Calculated properties

Compound, Space group, System, Method, Remark, Result
Cu2CdSiTe2S2, No. 5, -, DFT (r2SCAN), -, bulk modulus 65 GPa
intermetallic VZn2, No. 139, -, r²SCAN+rVV10, -, shear modulus 57 GPa; Young's modulus 147 GPa
intermetallic Ti2Ta5, No. 139, -, DFT (r2SCAN), -, volume 18 Å³ per atom
hexagonal perovskite Ba5Nb4O15, -, -, r²SCAN+rVV10, -, shear modulus 68 GPa; Young's modulus 173 GPa
copper nickel fluoride CuNiF6, No. 148, -, Boltzmann equation in r²SCAN, without scattering by electrons or spins, ratio of the best direction's lattice thermal conductivity to the worst's at 300 K by the Boltzmann equation in r2SCAN 1.48; lattice thermal conductivity in its worst direction at 300 K by the Boltzmann equation in r2SCAN 4.66 W/(m K); mean lattice thermal conductivity in r2SCAN at 300 K 5.47 W/(m K)
ordered In0.75Al1.25O3, No. 230, -, time-dependent LDA, -, main peak of electron energy loss by TDDFT 23.4 eV
strontium gallium telluride SrGa2Te4, No. 66, -, DFT (r2SCAN), -, lattice thermal conductivity in its best direction at 300 K by the Boltzmann equation in r2SCAN 2.34 W/(m K)
potassium barium tantalum oxide KBaTa2O6, No. 225, -, DFT (r2SCAN), -, "spin polarisation of the current, negative for the minority spin 0.00 %; lowest plasma frequency of any direction 3.97 eV; highest plasma frequency of any direction 3.97 eV; resistivity times mean free path 20.9 10⁻¹⁶ Ω m²; resistivity times mean free path, along the best axis 20.9 10⁻¹⁶ Ω m²; resistivity times mean free path, along the worst axis 20.9 10⁻¹⁶ Ω m²"
actinium copper silicide Ac3Cu2Si4, No. 12, -, "the bands' velocities (r²SCAN, with PBEsol's spin-orbit correction)", -, plasma energy in r2SCAN 2.69 eV
PdTe2, P-3m1, -, G0W0@r²SCAN, -, lifetime of electrons at 2 eV by G0W0 4.1 fs; inelastic mean free path of electrons at 2 eV by G0W0 2.7 nm; inelastic mean free path of electrons at 5 eV by G0W0 2.5 nm; lifetime of holes at 2 eV by G0W0 8.6 fs; inelastic mean free path of holes at 2 eV by G0W0 5.7 nm
Pd13Te2, C2/m, -, DFT (r2SCAN), -, shear modulus 31 GPa; Young's modulus 87 GPa
BaCdGa4O8, Imm2, -, HSEsol, -, theoretical least direct gap 4.13 eV; theoretical band gap with spin-orbit coupling 4.08 eV; density 5.84 g/cm³; energy above competing phases 30 meV/atom
Ag2Ga2Te3Se, C2, temperature: 300, DFT-PBEsol, -, lattice thermal conductivity along c at 300 K by the Boltzmann equation in PBEsol 1.70 W/(m K)
scheelite-type ZrGeO4, -, -, hybrid DFT (HSE06), -, theoretical least direct gap 5.93 eV; theoretical band gap with spin-orbit coupling 5.77 eV
La2OS2(10-2) slab, No. 14, -, DFT (r2SCAN), -, surface energy 0.7 J/m²
Sr2Ag5Cd5, Cmmm, (131) surface, DFT (r2SCAN), -, surface energy 0.8 J/m²